First-principles data

Crystal	Space group	Case	observed	Functional	Result
Pb3ZrTi2O9	#99	(001) biaxial strain, ε = +2%	-	DFT (PBEsol)	lattice parameter along the a axis 4.032 Å; lattice constant c 12.23 Å; density ρ 7.957 g/cm^3; nearest-neighbor distance averaged over all atoms 2.062 Å; smallest first-neighbour distance of titanium 1.775 Å; distance from titanium to the furthest atom in its first coordination sphere 2.027 Å
TiPdSi2	P21/m	-	-	DFT (PBE)	lattice parameter along the a axis 4.914 Å; b 3.544 Å; lattice constant c 6.981 Å; density ρ 5.761 g/cm^3; nearest-neighbor distance averaged over all atoms 2.439 Å; interaxial angle β in the conventional cell 93.69 °
Zn2InAl3O8	#166	-	-	r2SCAN meta-GGA	lattice parameter along the a axis 5.787 Å; lattice constant c 14.83 Å; density ρ 5.263 g/cm^3; nearest-neighbor distance averaged over all atoms 1.943 Å; smallest first-neighbour distance of zinc 1.971 Å; distance from zinc to the furthest atom in its first coordination sphere 2.049 Å
Ca2HfMnBi4	#115	(001) biaxial strain, ε = -0.75%	-	DFT (PBEsol)	lattice parameter along the a axis 4.375 Å; lattice constant c 11.15 Å; density ρ 8.942 g/cm^3; nearest-neighbor distance averaged over all atoms 3.041 Å; smallest first-neighbour distance of manganese 2.894 Å; distance from manganese to the furthest atom in its first coordination sphere 3.093 Å
Tl2MnCoBr6	#164	-	-	DFT (PBE)	lattice parameter along the a axis 7.467 Å; lattice constant c 6.344 Å; density ρ 5.432 g/cm^3; nearest-neighbor distance averaged over all atoms 2.783 Å; smallest first-neighbour distance of thallium 3.484 Å; distance from thallium to the furthest atom in its first coordination sphere 3.752 Å
Ni7Si4	#187	-	-	DFT (PBEsol)	lattice parameter along the a axis 3.822 Å; lattice constant c 9.697 Å; density ρ 7.084 g/cm^3; nearest-neighbor distance averaged over all atoms 2.289 Å; smallest first-neighbour distance of nickel 2.206 Å; distance from nickel to the furthest atom in its first coordination sphere 2.542 Å
GaAlAsSb	#160	(0001) biaxial strain, ε = -0.8%	-	DFT (PBE)	lattice parameter along the a axis 4.213 Å; lattice constant c 20.85 Å; density ρ 4.562 g/cm^3; nearest-neighbor distance averaged over all atoms 2.537 Å; smallest first-neighbour distance of antimony 2.629 Å; distance from antimony to the furthest atom in its first coordination sphere 2.684 Å
V2Ni	#225	external pressure of 3 GPa	-	DFT (PBE)	lattice parameter along the a axis 5.552 Å; density ρ 6.232 g/cm^3; nearest-neighbor distance averaged over all atoms 2.404 Å; smallest first-neighbour distance of vanadium 2.404 Å; distance from vanadium to the furthest atom in its first coordination sphere 2.404 Å; volume change -1.823 %
Pb3Cd3S2Se4	#99	(110) biaxial strain, ε = -0.8%	-	r2SCAN meta-GGA	lattice parameter along the a axis 4.193 Å; lattice constant c 17.25 Å; density ρ 7.328 g/cm^3; nearest-neighbor distance averaged over all atoms 2.766 Å; smallest first-neighbour distance of lead 2.808 Å; strain component in the direction normal to (110) 0.306 %
TmCo12B6	#166	-	a = 9.435, c = 7.417 Å (SrNi12B6 type, 298 K)	DFT (PBE)	lattice parameter along the a axis 9.365 Å; lattice constant c 7.380 Å
HfTaN2	#187	external pressure of 8 GPa	-	DFT (PBEsol)	lattice parameter along the a axis 2.992 Å; lattice constant c 5.468 Å; density ρ 15.18 g/cm^3; nearest-neighbor distance averaged over all atoms 2.190 Å; smallest first-neighbour distance of hafnium 2.229 Å; distance from hafnium to the furthest atom in its first coordination sphere 2.229 Å
KW3O9	#183	-	-	DFT (PBE)	lattice parameter along the a axis 7.464 Å; lattice constant c 3.848 Å; density ρ 6.571 g/cm^3; nearest-neighbor distance averaged over all atoms 2.031 Å; smallest first-neighbour distance of tungsten 1.923 Å; distance from tungsten to the furthest atom in its first coordination sphere 1.933 Å